PBEsol ΔSCF on r2SCAN geometries run on zinc-blende GaAs in F-43m, H interstitial paired with Mg replacing Ga, charge 0, atom: As with 1 H at 1.52 Å and 3 Ga at 2.46 to 2.49 Å, 1.5 Å from the defect (remark: such values missed their lab check; one k-point can split like atoms by about 0.3 eV) finished: change in arsenic 3d binding energy from its perfect-crystal value = 0.59 eV